- strontium calcium oxide (Sr₃Ca₂O₅) in #12, Ba_Sr defect (site 2 of 2), 1 in 9: PET-OMAD-S (machine-learned potential) substitutional energy 0.93 eV